DFT results

crystal  space group  theory  result
HfSe₄Ta  C2/m, monoclinic  r2SCAN+rVV10  ρ 7.96 g cm⁻³; energy above the convex hull of competing phases 44 meV per atom; E_coh 5.50 eV/atom; total DOS at the Fermi energy 0.34 per eV per atom
Ba₂GeP₂  P2₁/c, monoclinic  r2SCAN meta-GGA  ρ 4.54 g cm⁻³; energy above the convex hull of competing phases -27 meV per atom; E_coh 4.00 eV/atom